DFT results

porous OSG low-k dielectric (SiCOH) with Si:CH3 = 3:2 (represented by Si27C18O45H54), one HF molecule by transition-state theory on rev-vdW-DF2 on r²SCAN+rVV10 geometries (remark: not checked against measurements; the glass is a bond-switching model; uncertain by an order of magnitude or more; a real film may be far more permeable; in some cells the top is approximate, as no saddle converged, or a lower path may be missing, or one of the path's saddles is unconfirmed, so the barrier may be too low) → log10 of the permeability coefficient in mol/(m·s·Pa) at infinite dilution and 200 °C, median over 5 simulation cells -11.9, log10 of the permeability coefficient in mol/(m·s·Pa) at infinite dilution and 400 °C, median over 5 simulation cells -12.2
compacted SiO2 glass, one NH3 molecule by transition-state theory on PBE0-D3(BJ) on r²SCAN+rVV10 geometries (remark: not checked against measurements; the glass is a bond-switching model; may hold only below about 10^5 Pa; uncertain by an order of magnitude or more; a real film may be far more permeable; in some cells a lower path may be missing, or one of the path's saddles is unconfirmed, so the barrier may be too low) → log10 of the permeability coefficient in mol/(m·s·Pa) at infinite dilution and 25 °C, median over 5 simulation cells -34.7